Calculated properties

compound	system	method	remark	result
In-Ga-Zn oxide (amorphous, 2:2:1 metal atomic ratio)	Ga atom (bonded to 4 O; 3.07 Å from the defect) at interstitial H (charge -1; as H on metal; nearest metals In at 1.9 Å, In at 2.0 Å, Ga at 2.6 Å, Ga at 3.1 Å and In at 3.1 Å)	DFT-r2SCAN	such values missed their lab check; a learned potential made the glass; usually not the lowest form at this charge	quadrupole interaction constant C_Q of the ⁷¹Ga nucleus 10.3 MHz; asymmetry parameter η of the electric field gradient tensor 0.20
amorphous InGaZnO4	Ga atom (bonded to 4 O; 3.93 Å from the defect) at an O vacancy holding one H (charge +1; as H on metal; the missing O was bonded to 1 In, 1 Ga and 2 Zn; nearest metals Ga at 1.9 Å, In at 2.3 Å, Zn at 2.6 Å, Zn at 3.1 Å and In at 3.6 Å)	HSE06 on r2SCAN geometries	such values missed their lab check; a learned potential made the glass; includes a lasting rearrangement of the glass	quadrupole interaction constant C_Q of the ⁷¹Ga nucleus 14.9 MHz
a-Ga-Zn-O (cation ratio Ga:Zn = 1:1)	Ga atom (neighbours O at 1.78, 1.84 and 1.85 Å; H at 1.67 Å; nearest metal Ga at 2.76 Å; 1.67 Å from the defect) at an O vacancy holding one H (charge +1; as H on metal; the missing O was bonded to 3 Ga; nearest metals Ga at 1.7 Å, Ga at 2.0 Å, Ga at 2.7 Å, Zn at 3.2 Å and Zn at 3.2 Å)	HSE06 on r2SCAN geometries	such values missed their lab check; a learned potential made the glass	quadrupole interaction constant C_Q of the ⁷¹Ga nucleus 20.9 MHz; asymmetry parameter η of the electric field gradient tensor 0.89
amorphous In-Ga oxide (In:Ga = 1:5)	Ga atom (bonded to 4 O; 3.93 Å from the defect) at an O vacancy (charge +2; the missing O was bonded to 3 Ga; nearest metals Ga at 2.0 Å, Ga at 2.2 Å, Ga at 2.3 Å, Ga at 3.2 Å and Ga at 3.9 Å)	LAK on r2SCAN geometries	such values missed their lab check; a learned potential made the glass; the sign means little, as η is near 1	quadrupole interaction constant C_Q of the ⁷¹Ga nucleus 9.1 MHz